[DD-PBE0 on HSE06 geometries] ZrSiO4 [I41/amd], vacancy of O next to interstitial H, charge -2, spin 1/2, about C1 symmetry, nucleus: Zr with 1 H at 1.87 Å and 6 O at 2.23 to 2.66 Å, with the most spin (remark: hardly checked against measurements for such a metal; much of the isotropic part may be the PAW potential's error; the isotropic part is numerically unsure by about 3 MHz; the orbital term is left out, and may be large; the isotropic part lacks core polarization): isotropic ⁹¹Zr hyperfine coupling a = 74.2 MHz
[DD-PBE0 on HSE06 geometries] monoclinic ZrO2 [P21/c], N on O's site next to N on O's site, charge +3, spin 1/2, on the O site with 3 Zr at a mean 2.09 Å and the O site with 3 Zr at a mean 2.09 Å, about C1 symmetry, nucleus: Zr with 6 O at 2.04 to 2.26 Å and 1 N at 2.49 Å, 2.49 Å from the atom with the most spin (remark: the isotropic part is numerically unsure by about 3 MHz; the isotropic part lacks core polarization): isotropic ⁹¹Zr hyperfine coupling a = -12.6 MHz
[hybrid DFT (HSE06)] ordered Hf0.5Zr0.5O2 [Pc], Y–Ti complex (Y_Hf–Ti_Hf), polar orthorhombic phase, Hf and Zr in alternate (001) planes, charge 0, spin 1/2, about C1 symmetry, nucleus: Zr with 7 O at 2.03 to 2.25 Å, 3.18 Å from the atom with the most spin (remark: hardly checked against measurements for such a metal; a lower, rearranged state exists; the isotropic part is numerically unsure by about 3 MHz; the isotropic part lacks core polarization): isotropic ⁹¹Zr hyperfine coupling a = 3.10 MHz
[hybrid DFT (HSE06)] monoclinic HfO2 [P21/c], Mg on Hf's site next to Zr on Hf's site, charge -1, spin 1/2, about C1 symmetry, nucleus: Zr with 7 O at 1.97 to 2.32 Å, part of the defect, 4.33 Å from the atom with the most spin (remark: this charge is never the stable one; the isotropic part is numerically unsure by about 3 MHz; the isotropic part lacks core polarization): isotropic ⁹¹Zr hyperfine coupling a = -0.52 MHz